First-principles data

Task: estimate the r2SCAN+rVV10 result for TaTeCl9 (space group #15).
Answer: theoretical energy band gap 3.0 eV